Q: What does DFT (r2SCAN) give for the (10-14) surface of Bi3AsSe3 (space group R3m)?
A: The E<sub>surf</sub> is 0.42 J m⁻².

Task: estimate the DFT (r2SCAN) result for a neutral vacancy on the Cu sublattice in orthorhombic copper zinc germanium sulfide.
Answer: change in total cell magnetization due to one vacancy 0.00 μ_B

Q: What does RPBE give for the (010) surface of Hf3CSb (space group Cmcm)?
A: The RPBE ΔE<sub>ads</sub>(*O) is -2.637 eV.

Task: estimate the r2SCAN+rVV10 result for Th<sub>5</sub>SbTe<sub>4</sub> (space group P4/mmm).
Answer: atomic volume 28.4 Å^3/atom

Task: estimate the r2SCANh result for NaAg<sub>7</sub>Al<sub>8</sub>O<sub>16</sub> (space group P1).
Answer: total magnetic moment per atom 0.00 μB/atom

Q: What does DFT (r2SCAN) give for WPt2 (space group Immm)?
A: The ΔE<sub>f</sub> is -0.35 eV/atom.

Task: estimate the DFT (r2SCAN) result for chromium silicon telluride (CrSiTe<sub>3</sub>) (space group R-3).
Answer: modulus of elasticity in shear 14 GPa and Young's modulus (Y) 35 GPa

Q: What does DFT (r2SCAN) give for the Co<sub>2</sub>Al<sub>9</sub> (110) surface (space group P2<sub>1</sub>/c) (spin polarization neglected)?
A: The E<sub>surf</sub> is 1.50 J m⁻².

Q: What does r2SCAN+rVV10 give for Pb<sub>3</sub>TiO<sub>5</sub> (space group P2<sub>1</sub>)?
A: The ΔE<sub>f</sub> is -1.96 eV/atom.

Task: estimate the hybrid DFT (HSE06) result for CFC-12 (CCl<sub>2</sub>F<sub>2</sub>) (space group Fdd2).
Answer: calculated E<sub>gap</sub> 7.27 eV

Q: What does evGW0 give for karrooite (MgTi2O5) (space group Cmcm)?
A: The calculated E<sub>gap</sub> is 5.40 eV.
As measured, it has a band gap of 3.6 eV (298 K).

Task: estimate the RPBE against the same structure relaxed again result for Heusler Pd2ZrAl (space group Fm-3m) (compare: structure).
Answer: RPBE energy above the lower-energy polymorph in the attempt's report 12 meV atom⁻¹

Q: What does DFT (r2SCAN) give for the (111) surface of Ag2CdSiSeS3 (space group Cm)?
A: The E<sub>surf</sub> is 0.40 J m⁻².

Q: What does DFT (r2SCAN) give for Ni<sub>3</sub>Al<sub>15</sub>Ge<sub>4</sub> (space group Im-3m)?
A: The total magnetic moment per atom is 0.00 μB/atom.

Q: What does r2SCAN+U give for CaV<sub>3</sub>O<sub>8</sub> (space group C2/m)?
A: The E<sub>f</sub>(V_O) at the surface is 1.87 eV.

Task: estimate the r2SCAN+rVV10 result for the (10-13) surface of ZrTiB4 (space group P6/mmm).
Answer: workfunction 4.16 eV